Cs4BiNbBr12 (space group R-3m) / GGA-PBE / theoretical density: 3.968 g/cc / average nearest-neighbor distance: 2.935 Å / lattice constant a: 8.099 Å / c lattice constant: 39.61 Å / Br-site bond distance averaged over the first neighbor shell: 2.719 Å
KFeTi3O8 (space group Cm) / r²SCAN / magnetic moment: 0.0 μB per atom
cubic K2ReBr6 (space group Fm-3m) / GGA-PBE (remark: not the ground state) / VRH shear modulus G: 5.11 GPa / E_VRH: 13.24 GPa / C11: 15.99 GPa / C12: 8.19 GPa / C44: 6.12 GPa / largest on-site spin moment: 2.350 Bohr magnetons
Si2CGe (space group P-4m2), ε_[100] = -1%, uniaxial / GFN1-xTB (tight binding) / volume: 16 Å³/atom
anduoite (RuAs2), +1.5% [010] uniaxial strain, lateral dimensions fixed / r²SCAN / electron effective mass m*: 0.77 m₀
NiCu2Al3 (space group P-3m1) / MACE-MPA-0 (machine-learned potential) / volume: 13 Å³/atom
wurtzite AlP (space group P63mc) / GGA-PBE / lowest zone-centre optic mode frequency (negative when imaginary): 105.3 cm-1 / mean electronic dielectric constant ε∞: 8.203 [lab value: AlP (F-43m): electronic permittivity 7.54]
LaPb2TaO6 (space group C2/m), (001) biaxial strain, ε = -1.5% / GGA-PBEsol / mh* (harmonic average over directions): 0.836 m₀ / ΔE vs. the undeformed cell: 3.298 meV per atom / average in-plane stress (tensile positive): -2.244 GPa